{"formula": "HfO2", "sg": "Pca21", "case": "Sc on Hf's site next to Si on Hf's site, charge -2, spin 1/2, about C1 symmetry, nucleus: O with 1 Si at 1.68 Å and 2 Hf at 2.17 to 2.22 Å, 1.68 Å from the atom with the most spin", "xc": "HSE06", "remark": "the electron may be partly the host's own; the sign means little, as η is near 1", "oxygen-17 quadrupole coupling constant (QCC) [MHz]": 3.16, "η": 0.98}